formula; symmetry; system; theory; remark; principal ¹H hyperfine value (smallest in size) [MHz]; principal ¹H hyperfine value (middle in size) [MHz]; principal ¹H hyperfine value (largest in size) [MHz]
HfO2; Pca21; interstitial H next to interstitial O, charge 0, spin 1/2, about C1 symmetry, nucleus: H with 1 O at 0.99 Å and 1 Hf at 2.26 Å, part of the defect, 3.2 Å from the atom with the most spin; HSE06; "this charge is never the stable one; the electron may be partly the host's own"; 1.16; 2.44; 8.48
beta-Si3N4; -; H interstitial next to a H interstitial (H_i–H_i), charge -1, spin 1/2, about Cs symmetry, nucleus: H with 1 H at 0.74 Å, part of the defect, 2.84 Å from the atom with the most spin, mean of 2 alike; HSE06; this charge is never the stable one; -2.15; -2.63; 3.85
wurtzite ZnO; P63mc; Cu on Zn's site next to interstitial H, charge +1, spin 1/2, about Cs symmetry, nucleus: H with 1 O at 0.96 Å and 1 Cu at 1.99 Å, part of the defect, 1.99 Å from the atom with the most spin; HSE06; -; -4.58; -5.27; 12.8
alpha-Al2O3; R-3c; H interstitial next to a H interstitial (H_i–H_i), charge -1, spin 1/2, about C1 symmetry, nucleus: H with 2 Al at 1.65 Å, part of the defect, 5.11 Å from the atom with the most spin; HSE06; this charge is never the stable one; -0.36; -0.52; 1.25
rutile GeO2; P42/mnm; Ge-site vacancy next to a H interstitial (V_Ge–H_i), charge -2, spin 1/2, about Cs symmetry, nucleus: H with 1 O at 0.98 Å, part of the defect, 2.95 Å from the atom with the most spin; HSE06; -; -2.12; -2.79; 4.98
baddeleyite (ZrO2); -; H interstitial next to a H interstitial (H_i–H_i), charge +1, spin 1/2, about C1 symmetry, nucleus: H with 1 O at 0.98 Å and 1 Zr at 2.39 Å, part of the defect, 2.39 Å from the atom with the most spin; HSE06; this charge is never the stable one; 3.85; 4.75; 11.3